Calculated properties

1. IrRhZnAl (F-43m): optB88-vdW (remark: without LO-TO splitting) highest optical phonon frequency at Γ 292 1/cm